DFT results

FeSi-type RuSi [P213] by r2SCAN+rVV10 -> density 8.29 g/cm³, energy above competing phases -77 meV/atom, cohesive energy 6.42 eV/atom [experimental value: density = 8.25 g/cm³ (FeSi type)]
Fe5Se6 [Pmm2] by r2SCAN meta-GGA -> volume 23 Å³/atom